Calculated properties

Calculations on a Ga atom (bonded to 4 O; 3.73 Å from the defect) at an O vacancy (charge +2; the missing O was bonded to 1 In, 1 Ga and 2 Zn; nearest metals Ga at 2.0 Å, Zn at 2.1 Å, Zn at 2.6 Å, In at 2.7 Å and Zn at 3.2 Å) in amorphous In-Ga-Zn oxide (In:Ga:Zn = 1:1:4) with HSE06 on r²SCAN geometries (remark: such values missed their lab check; a learned potential made the glass; includes a lasting rearrangement of the glass) yield a C_Q(⁷¹Ga) of 9.6 MHz. Calculations on HI adsorbate on PtSi(011) with Si termination, indexed with axes b < a < c with rev-vdW-DF2 (remark: this method missed its lab check; some starts fell apart, so it may be short-lived) yield an adsorption energy (negative values indicate binding) of -0.28 eV. With PBEsol, we obtain for Sc-doped polar orthorhombic ZrO2 (Pca2₁) with Sc on 6.25% of cation sites and charge-compensating vacancies on 1.56% of O sites (epitaxially strained to the (001) plane of the polar phase at +3% biaxial strain, in its own lowest-energy orientation, single Zr30Sc2O63 SQS) (remark: not checked against measurements) an energy difference from the polar Pca2_1 film, E − E_film(Pca2_1) of -21.4 meV per formula unit. Calculations on an O atom (in CO; bonded to C) of reacted COS (split into CO (on Ru) and S (on Al and Ru)) on RuAl(110) (clean surface) (surface coverage 1.00 nm⁻²) with r²SCAN ΔSCF on r²SCAN+rVV10 geometries (remark: its lab check passed, but had no case like this; other products may be lower) yield an O 1s BE (vs. EF, one-point calibration to experiment) of 531.70 eV. Calculations on the Ti atom at the [1-100]-axis symmetric tilt grain boundary on the (11-24) plane of hcp Ru (area per solute atom of 0.65 nm²) with RPBE (remark: only its sign in r2SCAN was checked against measurements) yield a ΔW_sep per solute atom (Rice-Wang), solute at the most stable site of either fracture surface, negative for embrittlement of -0.38 eV. With transition-state theory on r²SCAN+rVV10, we obtain for the reaction SiMe3(NMe2) → C5H14NSi* + H* (by C-H scission; SiMe3(NMe2) = (dimethylamino)trimethylsilane) on H-terminated Co(0001) with one H atom in every fcc hollow (0.84 nm² supercell, gas pressure 10 Pa) (remark: this method missed its lab check on sticking probabilities; another reaction may be faster) an Arrhenius activation energy of the reaction from the adsorbed state at 250 °C of 1.92 eV, a log₁₀ of the Arrhenius prefactor for the surface reaction starting from the adsorbed state, in s⁻¹, at 250 °C of 12.7, a log10(k/s⁻¹) from the adsorbed state at 250 °C of -5.8 and a log10 of the reaction probability at 250 °C of -17.3. With ωB97M(2)//PBE0-D3(BJ), we obtain for the gas-phase reaction MoCpH(CO)3 + H2 → MoH2(CO)3 + CpH (remark: not checked against measurements) a reaction enthalpy at 298 K of 349.4 kJ/mol. With LAK ΔSCF on r²SCAN geometries, we obtain for an O atom (neighbours In at 2.09 Å (which has 5 O), In at 2.16 Å (6 O), In at 2.19 Å (6 O); 3.59 Å from the defect) at an O vacancy (charge +2; the missing O was bonded to 2 In and 1 Ga; nearest metals Ga at 2.4 Å, In at 2.6 Å, Ga at 3.2 Å, In at 3.3 Å and Zn at 3.4 Å) in amorphous In-Ga-Zn oxide (In:Ga:Zn = 3:1:2) (remark: not checked against measurements; a learned potential made the glass; without the cell's charged background, about 0.2 eV higher per unit of positive charge) a ΔBE(O 1s) relative to the O mean in the defect-free film of -0.11 eV.